Computed values

## BaO3Sb (C2/m, #12)
r2SCAN results
remark: doubtful
average electron effective mass: 0.27 m₀

## AsCsCu (C2/m, #12)
vdW-DF3-opt2 results
remark: doubtful: it includes the strain energy of another functional's geometry
ΔHf: -0.28 eV per atom